Calculated properties

DFT (PBEsol) run on Co2GaAl, (110) surface slab, about 8 Å thick, with indium in place of the outermost aluminum finished: calculated bandgap energy = 0.00 eV
r2SCAN+SOC run on NbRu4CuAl4 (space group Amm2) finished: density of states within about 0.4 eV of the Fermi energy = 0.311 states/eV per atom
DFT (PBEsol) run on Rb3NaBe2F8 (space group #164), substitutional Li impurity at the Be site, with 12.5% lithium finished: net spin magnetic moment per cell = 1 μ_B, maximum site-projected spin moment = 0.336 μ_B
WC run on K2PtC6N6 (space group #162), substitutional B impurity at the C site, 1 out of 18 finished: net spin magnetic moment per cell = 1 μ_B, maximum site-projected spin moment = 0.723 μ_B
r2SCAN+rVV10 run on Zr2TaRh (space group #123) finished: mean atomic volume = 18.8 A^3/atom
MS1 run on PtAl5 (space group #140), substitutional Co impurity at the Pt site, 1 out of 4 finished: substitution energy = 1.50 eV
DFT (LDA) run on InAl2BAs4 (space group #160), neutral B on the As site (next to 3 Al and 1 In), 32-atom cell, chemical potentials of the pure elements (remark: doubtful: it includes the strain energy of another functional's geometry) finished: E_form = 2.61 eV
r2SCAN+SOC run on BaMg6Zn4 (space group #187), substitutional Sn impurity at the Zn site (8-fold site), 1 out of 12 finished: density of states within about 0.4 eV of the Fermi energy = 0.357 states/eV per atom
DFT (PBEsol) run on Sr2CuFeO3S (space group #129), (100) slab, 7.7 Å thick film finished: density of states within about 0.2 eV of the Fermi energy = 0.235 states/eV per atom, spin polarization near the Fermi level = -57.38 %, maximum site-projected spin moment = 3.453 μ_B
DFT (r2SCAN) run on Ga2S3 (digallium trisulfide), substitutional Zn impurity at the Ga site (6-fold site) in a sheet, 1 out of 16 finished: unit cell dimension a = 3.615 angstrom, lattice parameter b = 5.979 angstrom, thickness excluding van der Waals radii = 6.940 angstrom, mean dopant-site bond length (CN = 6) = 2.538 angstrom, change in the in-plane area per atom = -0.165 %
DFT (PBEsol) run on TaNiB (space group Cmcm), (001) surface, 9.1 Å film finished: E_surf = 3.46 J/m2
hybrid DFT (HSE06) run on Ba2InTe4 (space group #11), (001) slab, 9.3 Å thick film (remark: doubtful: it includes the strain energy of another functional's geometry) finished: E_surf = 0.23 J/m2
DFT (LDA) run on Mg2PtSn (space group #123) (remark: doubtful) finished: density of states within about 0.2 eV of the Fermi energy = 0.308 states/eV per atom
DFT (r2SCAN) run on AuAgBiSe3 (space group #11), neutral Au on the Bi site, calculated in a cell of 24 atoms finished: density of states within about 0.4 eV of the Fermi energy = 0.429 states/eV per atom
DFT (PBEsol) run on PtAu (space group P4/mmm) finished: incompressibility = 228 GPa
DFT (r2SCAN) run on CaMnSb2 (space group P4/nmm), (100) surface, 4.3 Å film (remark: not the ground state) finished: total magnetic moment per atom = 1.01 μ_B/atom
MACE-MPA-0 (machine-learned potential) run on CaMg4Pd2 (space group P42/mnm) finished: frequency of the lowest Γ-point optical mode (negative values denote imaginary frequencies) = 51.93 1/cm
DFT (PBEsol) run on Cu2ZnSnSe4 (copper zinc tin selenide) (space group #121), substitutional B impurity at the Sn site, 1 out of 4 finished: substitution energy = 1.25 eV
DFT (PBEsol) run on Ti3TaC2 (space group #166), neutral Xe interstitial, calculated in a cell of 24 atoms finished: density of states within about 0.4 eV of the Fermi energy = 0.585 states/eV per atom
DFT (PBEsol) run on Li4BaSb2 (space group #12) (remark: doubtful) finished: cell parameter along the c axis = 9.081 angstrom
HISS run on AgInZrTe3 (space group P21/m), (010) surface, 4.1 Å film finished: electron affinity (EA) = 4.11 eV
TM run on In7P2Sb5 (space group #1), substitutional S impurity at the Sb site (site 5 of 5), 1 out of 10 finished: calculated HOMO-LUMO gap = 0.000 eV
DFT (PBEsol) run on Co3CuAl2 (space group #99) finished: isotropic aggregate VS = 3.483 km/s, Debye temperature derived from elastic moduli = 514.8 K
hybrid DFT (HSE06) run on GeSi5 (space group P2), C substituting for Ge, 1 in 8 (remark: doubtful: it includes the strain energy of another functional's geometry) finished: substitution energy = 1.33 eV